Computed values

Formula & Theory & Remark & Log10 of the rate constant in cm³ molecule⁻¹ s⁻¹ (100 °C, triplet path, high-pressure limit) & Log10 of the rate constant in cm³ molecule⁻¹ s⁻¹ (200 °C, triplet path, high-pressure limit) & Log10 of the rate constant in cm³ molecule⁻¹ s⁻¹ (300 °C, triplet path, high-pressure limit) & Log10 of the rate constant in cm³ molecule⁻¹ s⁻¹ (400 °C, triplet path, high-pressure limit) \\
\hline
protonolysis reaction Co(CH$_2$CHCH$_2$)(CO)$_3$ + (CH$_3$)$_3$CNH$_2$ → Co((CH$_3$)$_3$CNH)(CO)$_3$ + CH$_3$CHCH$_2$ in the gas phase & transition-state theory with Eckart tunneling on r²SCAN-D4//ωB97X-D3(BJ) & the same calculation in ωB97M-V missed its lab check on rates; needs a change of spin, so may be far slower & -36.1 & -31.6 & -28.5 & -26.3 \\